Computed values

Within r2SCAN, Hg3BeS4 (I-42m) (remark: the crystal is unstable) is found to have a decomposition energy for release of solid S of 0.35 eV per S atom. Within r2SCAN, cobalt arsenide sulfide (Pmn21) is found to have a decomposition energy for release of solid S of 1.03 eV per S atom and a mass fraction released as S in the first step of 19.3 %.